{"compound": "Mn5O8", "space_group": "C2/m, No. 12", "system": "gap: HSE06, wavelength: 589, thickness: 50", "method": "r2SCAN+U with independent particles and HSE06's gap, at long wavelengths", "index of refraction n(λ → ∞) at the independent-particle level": 2.47, "zero-frequency birefringence at the independent-particle level": 0.173}
{"compound": "ZnGaAsS", "space_group": "R3m, No. 160", "system": "gap: own, wavelength: 589, thickness: 500", "method": "r2SCAN with independent particles and r2SCANh's gap, at long wavelengths", "index of refraction n(λ → ∞) at the independent-particle level": 2.72, "zero-frequency birefringence at the independent-particle level": 0.087}